Simulation summary

DFT (r2SCAN) gives the (111) surface of Pd5Se [C2/m] a hydrogen adsorption energy calculated with the r²SCAN functional of -0.69 eV, a sulfur adsorption energy calculated with the r²SCAN functional of -1.70 eV and a difference in adsorption energies (H minus S) at the r²SCAN level of 1.01 eV.